First-principles data

transition-state theory on r2SCAN+rVV10 (no better than guessing on published processes) gives the initial uptake of tricarbonyl(trimethylenemethane)ruthenium after the inhibitor butylamine (100 Pa; a layer with a one-molecule gap in each cell wherever it stays) on bare Ru(0001) vs. a-SiO2 (4.1 OH/nm²) (10 Pa precursor partial pressure) (remark: this method missed its lab check on sticking probabilities; first steps on ideal surfaces, not a film's selectivity; one patch of a glass that a learned potential made; the reference surface relaxed to a lower form; the slab has a lower form; this approach missed its lab check on selectivity; uptake on Ru(0001) may be too high) a log10(R_Ru(0001)/R_SiO2) for uptake at 150 °C of 7.6.